DFT results

Calculations on a surface Ru atom (bonded to 9 Ru, and to Br and Ti of the adsorbate; 1.2 Å below the adsorbate-free surface's top heavy atom; one of 2 alike) beside reacted TiBr4 (split into Br3Ti (on O and Ru) and Br (on Ru)) on Ru(0001), with a quarter layer of O in hcp hollows (2×2) (coverage 0.99 per nm²) with RPBE ΔSCF on r²SCAN+rVV10 geometries (remark: its lab check passed, but had no case like this; other products may be lower) yield a core-level Ru 3d5/2 binding energy (from the Fermi level, calibrated to one measured line) of 279.72 eV and a core-level Ru 3d5/2 binding-energy shift (relative to the substrate's own line) of -0.28 eV.